Simulation summary

Ge3Si3N8 (Cc), neutral Ge vacancy (site 1 of 3), 28-atom cell, from the pure elements
functional: LDA
remark: doubtful: it includes the strain energy of another functional's geometry
formation enthalpy: 7.76 eV

Mg3PtPd2 (P4/mmm), Li substituting for Pd, 25% Li
functional: HSE
remark: doubtful: it relaxed to a cell whose proportions differ from the given one's by over 8%
near-Fermi-level density of states (DOS, window half-width ≈ 0.4 eV): 0.262 states/eV per atom